Calculated properties

rev-vdW-DF2 run on atomic O on CH2CHCHCH2-precovered Mo(110) (1.8 CH2CHCHCH2/nm²), A = 1.12 nm² (remark: the layer has a lower arrangement that the search missed) finished: shortest O–Mo bond length between adsorbate and surface = 2.03 Å